Calculated properties

Crystal & Space group & Functional & Remark & ΔE$_{mix}$ vs. P4/nmm V$_{2}$Se and P4/nmm V$_{2}$Te [meV/atom] \\
\hline
V4TeSe & Imma & optB88-vdW & doubtful: it includes the strain energy of another functional's geometry & -3.623 \\